First-principles data

Within ωB97X-D3(BJ), gaseous AuCl(N2)⁺ (doublet, cation of: chloro(dinitrogen)gold) is found to have a Au-Cl distance of 2.211 Å, a Au-N distance (center to ligand) of 2.077 Å and a Cl-Au-N angle of 180 degrees. gaseous AuCl(C2H4)⁺ (doublet, cation of: chloro(ethylene)gold) was studied in ωB97X-D3(BJ), where its Au-Cl distance equals 2.238 Å, its Au-C distance (center to ligand) equals 2.230 Å and its C2H4-Au-Cl angle equals 180 degrees.